With r²SCAN+rVV10, we obtain for the nickel monoaluminide (111)/aluminum niobate (001) interface (remark: this method failed a lab check: work of separation) a W_sep of 0.91 J m-2. With r²SCAN+rVV10 with HSE06 band edges, we obtain for monolayer PdSe2 on NbS2 (remark: this method failed a lab check: a barrier's change between two contacts, against spectra) a barrier height ΦBn of 1.783 eV and a barrier height ΦBp of 0.462 eV.